Calculations on ordered LiBaP0.5As0.5 in P-6m2 with PBEsol yield a V/N of 25.5 A^3/atom.
Calculations on HfSiC2 in Pmc21 (-1.2% (001) biaxial strain) with PBEsol (remark: doubtful: the gap is so narrow that the bands may be crossed or inverted) yield a theoretical band-gap energy of 0.12 eV.